Calculated properties

Formula & System & Theory & Remark & 0 K bond dissociation energy [eV] \\
\hline
gas-phase dissociation GaH2Ph → GaHPh + H & - & B2GP-PLYP-D3(BJ)//ωB97X-D3(BJ) & not checked against measurements & 3.39 \\
removal of one chlorine atom from an isolated NbFCl$_{3}$ molecule to leave NbFCl$_{2}$ & - & r2SCAN-D4//ωB97X-D3(BJ) & not checked against measurements & 4.20 \\
removal of one fluorine atom from an isolated OF$_{2}$ molecule to leave OF & - & CCSD(T)//ωB97X-D3(BJ) & not checked against measurements & 1.62 \\
gas-phase dissociation mmp → CH3OCH2C(CH3)2 + O & parent molecule: 1-methoxy-2-methyl-2-propoxyl radical & ωB97M-V//ωB97X-D3(BJ) & not checked against measurements & 4.02 \\
the gas-phase dissociation TaOI → TaI + O & - & B2GP-PLYP-D3(BJ)//ωB97X-D3(BJ) & not checked against measurements; a ground state's spin is unsure & 8.57 \\
gas-phase dissociation Re(O)Me → ReO + CH3 & - & r2SCAN-D4//ωB97X-D3(BJ) & not checked against measurements; a ground state's spin is unsure; lacks the spin-orbit correction & 3.22 \\
removal of one oxygen atom from an isolated MoO$_{2}$Br molecule to leave MoOBr & - & ωB97M-V//ωB97X-D3(BJ) & not checked against measurements & 6.04 \\
gas-phase dissociation Si(tBu)Cl3 → SiCl3 + tBu & - & ωB97M-V//ωB97X-D3(BJ) & not checked against measurements & 3.73 \\
gas-phase dissociation TiCpH3 → TiH3 + Cp & - & r2SCAN-D4//ωB97X-D3(BJ) & not checked against measurements & 3.97 \\
removal of one hydrogen atom from an isolated PbH$_{4}$ molecule to leave PbH$_{3}$ & - & PBE0-D3(BJ)//ωB97X-D3(BJ) & not checked against measurements & 2.75 \\
removal of one hydrogen atom from an isolated CHI$_{2}$ molecule to leave CI$_{2}$ & - & CCSD(T)//ωB97X-D3(BJ) & not checked against measurements & 3.80 \\
removal of one nitrogen atom from an isolated CF$_{3}$CN molecule to leave CF$_{3}$C & parent molecule: trifluoroacetonitrile & ωB97M-V//ωB97X-D3(BJ) & not checked against measurements & 9.23 \\
reaction Mg(NCO)$_{2}$(g) → Mg(NCO)(g) + NCO(g) & - & B2GP-PLYP-D3(BJ)//ωB97X-D3(BJ) & not checked against measurements & 4.82 \\
removal of one chlorine atom from an isolated SiOClBr molecule to leave SiOBr & - & ωB97M-V//ωB97X-D3(BJ) & not checked against measurements & 4.27 \\
the gas-phase dissociation TiO → Ti + O & - & ωB97M-V//ωB97X-D3(BJ) & not checked against measurements; a ground state's spin is unsure & 6.50 \\
gas-phase dissociation GeCpMe3 → GeMe3 + Cp & - & ωB97M-V//ωB97X-D3(BJ) & not checked against measurements & 2.76 \\
the gas-phase dissociation Mo(SiH3)F5 → MoF5 + SiH3 & - & ωB97M-V//ωB97X-D3(BJ) & not checked against measurements & 0.97 \\
the gas-phase dissociation C2F3 → CF2C + F & parent molecule: trifluorovinyl radical & ωB97M-V//ωB97X-D3(BJ) & not checked against measurements & 4.42 \\
reaction Pd(CO)(g) → Pd(g) + CO(g) & - & ωB97M-V//ωB97X-D3(BJ) & not checked against measurements; unsure, as CCSD(T) disagrees & 1.52 \\
gas-phase dissociation AlMe2Ph → AlMe2 + Ph & - & r2SCAN-D4//ωB97X-D3(BJ) & not checked against measurements & 3.71 \\
gas-phase dissociation Zr(OtBu)4 → Zr(OtBu)3 + OtBu & - & PBE0-D3(BJ)//ωB97X-D3(BJ) & not checked against measurements & 4.87 \\
removal of one fluorine atom from an isolated SiF$_{2}$Br$_{2}$ molecule to leave SiFBr$_{2}$ & - & B2GP-PLYP-D3(BJ)//ωB97X-D3(BJ) & not checked against measurements & 6.54 \\
removal of one bromine atom from an isolated SbO$_{2}$Br molecule to leave SbO$_{2}$ & - & r2SCAN-D4//ωB97X-D3(BJ) & not checked against measurements & 2.10 \\
reaction InH$_{3}$(OH$_{2}$)(g) → InH$_{3}$(g) + H$_{2}$O(g) & - & B2GP-PLYP-D3(BJ)//ωB97X-D3(BJ) & not checked against measurements & 0.42 \\
gas-phase dissociation HfCp2(OMe) → HfCp(OMe) + Cp & - & B2GP-PLYP-D3(BJ)//ωB97X-D3(BJ) & not checked against measurements & 4.54 \\
the gas-phase dissociation IrCp(N2) → IrCp + N2 & - & PBE0-D3(BJ)//ωB97X-D3(BJ) & not checked against measurements & 1.68 \\
gas-phase dissociation BMe2(OAc) → BMe(OAc) + CH3 & - & PBE0-D3(BJ)//ωB97X-D3(BJ) & not checked against measurements & 3.38 \\
removal of one fluorine atom from an isolated ZrOF molecule to leave ZrO & - & PBE0-D3(BJ)//ωB97X-D3(BJ) & not checked against measurements; a ground state's spin is unsure & 6.27 \\
the gas-phase dissociation InEtCl2 → InEtCl + Cl & - & B2GP-PLYP-D3(BJ)//ωB97X-D3(BJ) & not checked against measurements & 3.83 \\
removal of one fluorine atom from an isolated CH$_{2}$FCF$_{3}$ molecule to leave CF$_{3}$CH$_{2}$ & parent molecule: 1,1,1,2-tetrafluoroethane & PBE0-D3(BJ)//ωB97X-D3(BJ) & not checked against measurements & 4.58 \\
reaction RhCl(NH$_{2}$)(g) → RhCl(g) + NH$_{2}$(g) & - & B2GP-PLYP-D3(BJ)//ωB97X-D3(BJ) & not checked against measurements; a ground state's spin is unsure & 2.45 \\
reaction Ru(CO)$_{4}$(PF$_{3}$)(g) → Ru(CO)$_{3}$(PF$_{3}$)(g) + CO(g) & - & B2GP-PLYP-D3(BJ)//ωB97X-D3(BJ) & not checked against measurements & 1.57 \\